{"formula": "reactant adduct in the vapor-phase ligand-exchange step WO2Cl2 + AlH(CH3)2 → WH(O)2Cl + Al(CH3)2Cl", "case": "singlet", "xc": "ωB97M-V//ωB97X-D3(BJ)", "remark": "not checked against measurements", "relative enthalpy at 298 K (vs. separated reactants) [kJ/mol]": -145.8}
{"formula": "reactant complex of the gas-phase oxidative addition Ru(Me-amd)2(CO) + CH3CH2I → Ru(Me-amd)2(C2H5)I(CO)", "case": "singlet; Me-amd: N,N'-dimethylacetamidinate", "xc": "PW6B95-D3(BJ)//ωB97X-D3(BJ)", "remark": "not checked against measurements", "relative enthalpy at 298 K (vs. separated reactants) [kJ/mol]": -66.8}
{"formula": "reactant complex of the gas-phase protolysis Rh(acac)(cod) + CH3CH(CH3)OH → Rh(CH3CH(CH3)O)(cod) + Hacac", "case": "singlet; Hacac: acetylacetone (enol), acac: acetylacetonate, cod: 1,5-cyclooctadiene", "xc": "r²SCAN-D4//ωB97X-D3(BJ)", "remark": "not checked against measurements", "relative enthalpy at 298 K (vs. separated reactants) [kJ/mol]": -33.9}
{"formula": "the reactant complex of the gas-phase protolysis Al(CH3CH(CH3)O)(CH3O)(CH3) + CH3OH → Al(CH3CH(CH3)O)(CH3O)2 + CH4", "case": "singlet", "xc": "r²SCAN-D4//ωB97X-D3(BJ)", "remark": "not checked against measurements", "relative enthalpy at 298 K (vs. separated reactants) [kJ/mol]": -93.3}